At the r2SCAN meta-GGA level, orthorhombic Pr2SiO4Te shows an effective mass of holes in the b direction of 0.40 m0, a hole effective mass along the c axis of 5.3 m0 and an effective mass of holes in the a direction of 11 m0.
According to r2SCAN+rVV10, orthorhombic K2NaGaP2 (space group Ibam, No. 72) has an effective mass of holes in the a direction of 1.1 m0, a hole effective mass along the c axis of 1.7 m0 and an effective mass of holes in the b direction of 14 m0.
According to r2SCAN meta-GGA, monoclinic LiAuF4 (space group C2/c, No. 15) has a hole effective mass perpendicular to the bc plane of 2.8 m0, an effective mass of holes in the b direction of 3.3 m0 and a hole effective mass along the c axis of 5.9 m0.
According to r2SCAN+rVV10, monoclinic RbTlSe (space group P21/m, No. 11) has an effective mass of holes in the b direction of 0.74 m0, an effective mass of holes in the a direction of 0.80 m0 and an out-of-plane hole effective mass (⊥ ab) of 8.2 m0.
According to r2SCAN+U, Ca3Cr2Si4O14 (space group C2/c) has a hole effective mass along the c axis of 2.1 m0 and an effective mass of holes in the b direction of 43 m0.
At the r2SCAN meta-GGA level, orthorhombic Mg3TiO2(BO3)2 (space group Pmc21, No. 26) shows an effective mass of holes in the b direction of 8.2 m0, an effective mass of holes in the a direction of 12 m0 and a hole effective mass along the c axis of 16 m0.
According to r2SCAN meta-GGA, tetragonal ScMoO4Cl (space group P4/nmm, No. 129) has an in-plane (ab) hole effective mass of 3.5 m0 and a hole effective mass along the c axis of 1.9 m0.
According to r2SCAN meta-GGA, tetragonal CuPd2F6 (space group P42/mnm, No. 136) has an in-plane (ab) hole effective mass of 2.5 m0.
According to r2SCAN+rVV10, ZrSiTe4 (space group Cmc21) has a hole effective mass along the c axis of 0.42 m0, an effective mass of holes in the b direction of 0.62 m0 and an effective mass of holes in the a direction of 0.88 m0.
At the r2SCAN+rVV10 level, monoclinic TlBaAsS4 (space group P21/m, No. 11) shows an effective mass of holes in the b direction of 0.37 m0, an effective mass of holes at 21° to the bc-plane normal of 5.3 m0 and a hole eff. mass (10° from [10−1]) of 7.6 m0.
At the r2SCAN meta-GGA level, orthorhombic ordered AgSn0.5Si0.5S2 (space group Pmn21, No. 31) shows an effective mass of holes in the a direction of 0.29 m0, an effective mass of holes in the b direction of 0.92 m0 and a hole effective mass along the c axis of 8.3 m0.
At the r2SCAN meta-GGA level, monoclinic ordered Cs0.75Li0.25F (space group C2/m, No. 12) shows an effective mass of holes in the b direction of 4.1 m0, a hole band mass in a direction inclined at 9° to [100] of 16 m0 and a hole effective mass at 9 degrees from the direction perpendicular to the ab plane of 23 m0.
According to r2SCAN meta-GGA, orthorhombic CaZnO2 (space group Pna21, No. 33) has a hole effective mass along the c axis of 3.9 m0, an effective mass of holes in the a direction of 7.2 m0 and an effective mass of holes in the b direction of 7.6 m0.
According to r2SCAN+rVV10, C28H32ClCuN8S4 (space group I-4) has an in-plane (ab) hole effective mass of 32 m0 and a hole effective mass along the c axis of 24 m0.
According to r2SCAN+rVV10, C14H18ClNO3 (space group P-1) has a hole band mass in a direction inclined at 4° to [100] of 7.8 m0 and a hole effective mass at 4 degrees from the direction perpendicular to the ab plane of 34 m0.
According to r2SCAN+rVV10, tetragonal Sr5As2OS (space group P4/mmm, No. 123) has an in-plane (ab) hole effective mass of 0.31 m0 and a hole effective mass along the c axis of 4.6 m0.
At the r2SCAN+rVV10 level, monoclinic C10H7BF2 (space group P21/c, No. 14) shows a hole effective mass along the c axis of 1.5 m0, an effective mass of holes in the b direction of 6.2 m0 and a hole effective mass perpendicular to the bc plane of 13 m0.
According to r2SCAN+rVV10, monoclinic C6H9N2O5P (space group Cc, No. 9) has a hole band mass in a direction inclined at 2° to [100] of 4.9 m0 and a hole effective mass at 2 degrees from the direction perpendicular to the ab plane of 20 m0.
According to r2SCAN meta-GGA, monoclinic YBiHgO4 (space group C2/m, No. 12) has a valence-band hole effective mass at an angle of 9° to c of 0.87 m0, an effective mass of holes at 9° to the bc-plane normal of 1.9 m0 and an effective mass of holes in the b direction of 3.9 m0.
According to r2SCAN meta-GGA, orthorhombic MgTi2O5 (space group Cmcm, No. 63) has a hole effective mass along the c axis of 0.84 m0, an effective mass of holes in the b direction of 9.1 m0 and an effective mass of holes in the a direction of 10 m0.
According to r2SCAN+rVV10, orthorhombic Tl2Ag2SnTe4 (space group Fmm2, No. 42) has an effective mass of holes in the b direction of 0.17 m0, a hole effective mass along the c axis of 1.1 m0 and an effective mass of holes in the a direction of 2.5 m0.
At the r2SCAN meta-GGA level, rhombohedral CsTl(BH4)2 (space group R-3m, No. 166) shows an in-plane (ab) hole effective mass of 2.0 m0 and a hole effective mass along the c axis of 6.8 m0.
According to r2SCAN meta-GGA, monoclinic LiYb(CO3)2 (space group C2/c, No. 15) has a hole band mass in a direction inclined at 7° to [100] of 2.5 m0, an effective mass of holes in the b direction of 4.3 m0 and a hole effective mass at 7 degrees from the direction perpendicular to the ab plane of 6.1 m0.
According to r2SCAN+rVV10, monoclinic B3S3Br3 (space group P21/c, No. 14) has a hole band mass in a direction inclined at 8° to [100] of 1.4 m0, a hole effective mass at 8 degrees from the direction perpendicular to the ab plane of 3.8 m0 and an effective mass of holes in the b direction of 6.4 m0.
According to r2SCAN+rVV10, monoclinic PbUTe2O8 (space group P21/c, No. 14) has an effective mass of holes at 10° to the bc-plane normal of 4.9 m0, an effective mass of holes in the b direction of 5.2 m0 and a valence-band hole effective mass at an angle of 10° to c of 13 m0.
At the r2SCAN+U level, monoclinic Ca2VO4 (space group P21/c, No. 14) shows an effective mass of holes in the b direction of 10 m0 and an effective mass of holes in the a direction of 12 m0.
At the r2SCAN+U level, monoclinic CoGa2TeO6 (space group C2/c, No. 15) shows a valence-band hole effective mass at an angle of 4° to c of 4.5 m0, an effective mass of holes at 4° to the bc-plane normal of 7.4 m0 and an effective mass of holes in the b direction of 17 m0.
At the r2SCAN+rVV10 level, RbSnS3 (space group P-1) shows a hole eff. mass (4° from [111]) of 1.1 m0, a hole eff. mass (14° from [01−1]) of 4.8 m0 and a hole band mass in a direction inclined at 11° to [100] of 7.6 m0.
At the r2SCAN meta-GGA level, trigonal Ag2Sc2ZrS6 (space group P-31m, No. 162) shows an in-plane (ab) hole effective mass of 0.79 m0 and a hole effective mass along the c axis of 0.38 m0.
According to r2SCAN+rVV10, C19H15N3O2 (space group P-1) has a hole eff. mass (10° from [110]) of 8.9 m0 and a hole eff. mass (2° from [1−10]) of 16 m0.
At the r2SCAN+rVV10 level, KLiIrCl6 (space group P-31c) shows an in-plane (ab) hole effective mass of 6.0 m0 and a hole effective mass along the c axis of 10 m0.
According to r2SCAN+rVV10, C26H30N2NiO4P2S4 (space group P-1) has a hole band mass in a direction inclined at 2° to [100] of 8.6 m0.